First-principles data

[WC] Ba-Ni-Zn compound BaNi2Zn3 (Cmcm): electronic density of states near the Fermi level (within about 0.4 eV) = 0.584 states/eV per atom
[hybrid DFT (HSE06)] In5GaAs2Sb4 (Pm), -0.5% uniaxial deformation along [010] (remark: doubtful): electronic density of states near the Fermi level (within about 0.4 eV) = 0.400 states/eV per atom
[hybrid DFT (HSE06)] Mg-Sc-Hf-Zr compound Mg4Sc6HfZr (I4/mmm), +2% isotropic strain within the (001) plane: electronic density of states near the Fermi level (within about 0.4 eV) = 0.736 states/eV per atom, strain energy per atom = 3.096 meV/atom, avg. in-plane stress (+ = tension) = 1.110 GPa
[r2SCAN+D3(BJ)] tantalum sulfide Ta5S8 (C2/m), under biaxial strain of +2.4% in the (100) plane, other dimensions fixed: electronic density of states near the Fermi level (within about 0.4 eV) = 0.361 states/eV per atom, strain energy per atom = 17.07 meV/atom, avg. in-plane stress (+ = tension) = 6.166 GPa